Crystal; Symmetry; Case; Functional; Electron work function [eV]
(001)-oriented NiCu8 surface; I4/mmm, #139; 7.1 Å thick film; r2SCAN+rVV10; 4.71